DFT results

When a two-atom system of uncharged Si and Mo in free space (state: lowest found, energy reference: free atoms) is calculated with scalar-relativistic PBE0 (remark: not checked against measurements), the interatomic potential energy U(r) at r = 0.2 Å is 10742.0 eV, the interatomic potential energy U(r) at r = 0.25 Å is 6581.2 eV, the interatomic potential energy U(r) at r = 0.3 Å is 4298.3 eV, the interatomic potential energy U(r) at r = 0.35 Å is 2972.7 eV, the interatomic potential energy U(r) at r = 0.4 Å is 2142.9 eV and the interatomic potential energy U(r) at r = 0.45 Å is 1551.3 eV. When a two-atom system of uncharged Na and Bi in free space (state: lowest found, energy reference: free atoms) is calculated with scalar-relativistic MP2 (remark: not checked against measurements; less sure, as one determinant describes the pair poorly), the interatomic potential energy U(r) at r = 0.8 Å is 298.6 eV. We ran scalar-relativistic PBE0 on a two-atom system of uncharged H and Al in free space (state: lowest found, energy reference: free atoms) (remark: not checked against measurements) and found that its interatomic potential energy U(r) at r = 0.25 Å is 216.5 eV, its interatomic potential energy U(r) at r = 0.3 Å is 149.1 eV, its interatomic potential energy U(r) at r = 0.35 Å is 108.5 eV, its interatomic potential energy U(r) at r = 0.4 Å is 82.33 eV, its interatomic potential energy U(r) at r = 0.45 Å is 64.47 eV and its interatomic potential energy U(r) at r = 0.5 Å is 51.46 eV. When an isolated pair of neutral Si and Ge atoms (lowest electronic state found, relative to the separate atoms) is calculated with scalar-relativistic r2SCAN (remark: not checked against measurements), the interatomic potential energy U(r) at r = 0.5 Å is 888.6 eV, the interatomic potential energy U(r) at r = 0.6 Å is 509.7 eV, the interatomic potential energy U(r) at r = 0.7 Å is 289.4 eV, the interatomic potential energy U(r) at r = 0.8 Å is 169.9 eV, the interatomic potential energy U(r) at r = 0.9 Å is 104.5 eV and the interatomic potential energy U(r) at r = 1 Å is 66.74 eV. We ran scalar-relativistic PBE0 on an isolated pair of neutral Li and Xe atoms (lowest electronic state found, relative to the separate atoms) (remark: not checked against measurements) and found that its interatomic potential energy U(r) at r = 0.1 Å is 10756.1 eV, its interatomic potential energy U(r) at r = 0.125 Å is 7445.0 eV, its interatomic potential energy U(r) at r = 0.15 Å is 5448.9 eV, its interatomic potential energy U(r) at r = 0.2 Å is 3234.8 eV, its interatomic potential energy U(r) at r = 0.25 Å is 2054.7 eV and its interatomic potential energy U(r) at r = 0.3 Å is 1365.9 eV. When a two-atom system of uncharged Mn and Mo in free space (state: lowest found, energy reference: free atoms) is calculated with scalar-relativistic ωB97M-V (remark: not checked against measurements), the interatomic potential energy U(r) at r = 1.2 Å is 32.17 eV, the interatomic potential energy U(r) at r = 1.3 Å is 17.96 eV, the interatomic potential energy U(r) at r = 1.4 Å is 9.796 eV, the interatomic potential energy U(r) at r = 1.5 Å is 5.470 eV, the interatomic potential energy U(r) at r = 1.6 Å is 3.275 eV and the interatomic potential energy U(r) at r = 1.8 Å is 1.590 eV. We ran scalar-relativistic CCSD(T) on an isolated pair of neutral Cr and Rb atoms (lowest electronic state found, relative to the separate atoms) (remark: not checked against measurements) and found that its interatomic potential energy U(r) at r = 0.35 Å is 4174.7 eV, its interatomic potential energy U(r) at r = 0.4 Å is 2852.4 eV, its interatomic potential energy U(r) at r = 0.45 Å is 2021.8 eV, its interatomic potential energy U(r) at r = 0.5 Å is 1484.4 eV, its interatomic potential energy U(r) at r = 0.6 Å is 853.7 eV and its interatomic potential energy U(r) at r = 0.7 Å is 512.8 eV. When a two-atom system of uncharged Al and Se in free space (state: lowest found, energy reference: free atoms) is calculated with scalar-relativistic MP2 (remark: not checked against measurements), the interatomic potential energy U(r) at r = 2 Å is -3.587 eV.